{"formula": "atomic oxygen adsorbed on molybdenum (321) with silicon preadsorbed at 16.2 atoms/nm²", "case": "1.11 nm² cell", "xc": "r²SCAN+rVV10//rev-vdW-DF2", "remark": "the same calculation in rev-vdW-DF2 missed its lab check on clean surfaces", "formation energy (against H2O(g) and H2(g)) [eV]": -1.16, "change in adsorption energy from the clean surface (positive if weaker) [eV]": 0.79}
{"formula": "amorphous indium gallium oxide (1:2 In:Ga) with one O replaced by N", "case": "mean over 5 sites with 2 In + 1 Ga around the defect's anion, Fermi level at the conduction band minimum, against ½N2 and ½O2", "xc": "hybrid DFT (HSE06)", "remark": "a learned potential made the glass; not checked against measurements, and a related check on crystals missed; a single hole may be bound too weakly", "formation energy (charge 0) [eV]": 4.80}
{"formula": "CHCHCHC adsorbed on Pt(111)", "xc": "rev-vdW-DF2", "remark": "this method missed its lab check", "formation energy (against CH4(g) and H2(g)) [eV]": 4.12}
{"formula": "V_O defect in the interface region of SiO2 on Si(110)", "case": "0.2 Å into the amorphous SiO2 from interface 1, at a site bonded to 2 Si, Fermi level at the VBM of Si, against O2 molecules", "xc": "hybrid DFT (HSE06)", "remark": "one site in one model; not checked against measurements", "formation energy (charge +1) [eV]": 6.05, "formation energy (charge 0) [eV]": 4.43}
{"formula": "Ti(CH3CH(CH2)CH3)CpCl2 adsorbed on Al-terminated Al3Ti(110)", "xc": "rev-vdW-DF2", "remark": "this method missed its lab check", "formation energy (against Ti(s), CH4(g), HCl(g) and H2(g)) [eV]": 3.85}
{"formula": "interstitial oxygen in amorphous indium gallium zinc oxide (In:Ga:Zn = 1:4:1)", "case": "at a site where it rests at charge 0 as a peroxide ion, with O bonded to Ga at 1.91 Å, Zn at 1.94 Å, and O bonded to Ga at 1.86 Å, In at 2.26 Å, Fermi level at the conduction band minimum, against ½O2", "xc": "DD-PBE0", "remark": "a learned potential made the glass; not checked against measurements, and a related check on crystals missed; one site in one model; includes a lasting rearrangement of the glass", "formation energy (charge 0) [eV]": 1.00}
{"formula": "oxygen interstitial (O_i) in amorphous In-Ga oxide with In:Ga = 1:1", "case": "at a site where it rests at charge 0 as a peroxide ion, with O bonded to Ga at 1.89 Å, In at 2.21 Å, and O bonded to In at 2.15 Å, Ga at 2.27 Å, In at 2.37 Å, Fermi level at the conduction band minimum, against ½O2", "xc": "DFT (r2SCAN)", "remark": "a learned potential made the glass; not checked against measurements, and a related check on crystals missed; one site in one model", "formation energy (charge 0) [eV]": 1.23, "formation energy (charge -2) [eV]": -0.30}
{"formula": "Mo2N(001) slab (β phase, Mo/N termination) with MoO2(NH2) adsorbed", "xc": "optB88-vdW//rev-vdW-DF2", "remark": "the same calculation in rev-vdW-DF2 missed its lab check", "formation energy (against Mo(s), NH3(g), H2O(g) and H2(g)) [eV]": -3.37}
{"formula": "nitrogen incorporated in place of oxygen in an amorphous oxide of In, Ga and Zn in the atomic ratio 1:2:1", "case": "at an O site originally bonded to Ga at 1.84 Å, Zn at 1.88 Å, Ga at 1.88 Å, Fermi level at the conduction band minimum, against ½N2 and ½O2", "xc": "DFT (r2SCAN)", "remark": "a learned potential made the glass; not checked against measurements, and a related check on crystals missed; a single hole may be bound too weakly; one site in one model; may include the glass's own relaxation", "formation energy (charge 0) [eV]": 4.21}
{"formula": "an interstitial N2 molecule in amorphous In-Ga oxide (In:Ga = 3:1)", "case": "at a site beside a void where it rests at charge 0 as an N2 molecule, with N bonded to no metal, and N bonded to no metal, Fermi level at the conduction band minimum, against N2 gas", "xc": "HISS", "remark": "a learned potential made the glass; not checked against measurements; without dispersion; one site in one model", "formation energy (charge 0) [eV]": 1.33}
{"formula": "Ir(111)-adsorbed SiH2N(C(CH3)(NCH3))(CH3)", "xc": "optB88-vdW//rev-vdW-DF2", "remark": "the same calculation in rev-vdW-DF2 missed its lab check", "formation energy (against CH4(g), NH3(g), SiH4(g) and H2(g)) [eV]": 1.20}
{"formula": "ring fragment cyclo[CCCCHCHCH] adsorbed on the Al-terminated RuAl(100) facet", "xc": "rev-vdW-DF2", "remark": "this method missed its lab check", "formation energy (against CH4(g) and H2(g)) [eV]": 7.47}
{"formula": "interstitial O in amorphous InGaZnO4 of low density (5.24 g/cm³)", "case": "mean over sites, Fermi level at the conduction band minimum, against ½O2", "xc": "DFT (r2SCAN)", "remark": "a learned potential made the glass; not checked against measurements, and a related check on crystals missed", "formation energy (charge 0) [eV]": 0.76, "formation energy (charge -2) [eV]": -1.01}
{"formula": "fluorine incorporated in place of oxygen in an amorphous oxide of In, Ga and Zn in the atomic ratio 1:1:4", "case": "mean over sites, Fermi level at the conduction band minimum, against ½F2 and ½O2", "xc": "HSE06 (relaxed in HSE06)", "remark": "a learned potential made the glass; not checked against measurements", "formation energy (charge +1) [eV]": -0.75}
{"formula": "atomic hydrogen on the silicon-terminated (112) face of tetragonal MoSi2 precovered with oxygen at 14.5 atoms/nm²", "case": "1.24 nm² cell", "xc": "rev-vdW-DF2", "remark": "this method missed its lab check on clean surfaces; the surface itself rearranges; the layer has a lower arrangement that the search missed; may include a further rebuilding of the surface", "formation energy (against H2(g)) [eV]": -0.59, "change in adsorption energy from the clean surface (positive if weaker) [eV]": -0.07}
{"formula": "CH2N/Cu(111) adsorption system", "xc": "RPBE//rev-vdW-DF2", "remark": "the same calculation in rev-vdW-DF2 missed its lab check", "formation energy (against CH4(g), NH3(g) and H2(g)) [eV]": 2.79}